First-principles data

[HSE06+D3(BJ)//r2SCAN+rVV10] Co_4 cluster on α-cristobalite SiO2(101) (2.4 OSiMe3/nm², 2.4 OH/nm²), lowest-lying isomer found, unreacted with the support (remark: the same calculation in r2SCAN+rVV10 missed its lab check; may include a change of the surface itself; an atom lies within the surface; rests on an intact structure that is metastable against reacting with the surface; the program warned about an electronic state): energy gain per atom on clustering of isolated adatoms (positive if clustering is favorable) = 0.91 eV, Eb/n relative to isolated gas-phase atoms (positive = bound) = 1.50 eV, E_frag (2 + 2 atoms, fragments adsorbed) = 1.08 eV